Simulation summary

1. amorphous InGaZnO₄ with a low mass density of 5.53 g cm⁻³, Zn atom (bonded to 4 O; 3.33 Å from the defect) at an O vacancy (charge 0; the missing O was bonded to 1 In, 1 Ga and 1 Zn; nearest metals Zn at 2.2 Å, In at 2.2 Å, Ga at 2.6 Å, Zn at 3.2 Å and Zn at 3.3 Å): DFT (r2SCAN) (remark: not checked against measurements; a learned potential made the glass; it may ionize in a larger cell; with the core hole its sign may differ) initial-state Zn 1s binding-energy shift (relative to its element's mean in the defect-free film) 0.34 eV, initial-state Zn 1s binding-energy shift (relative to the same atom without the defect) 0.21 eV